Pt3TeS5 in Cm, -1.5% uniaxial strain along [010] / r2SCAN+D3(BJ) / first-shell Pt bond distance (max.): 2.639 Å / average strain perpendicular to the loading direction: 0.935 %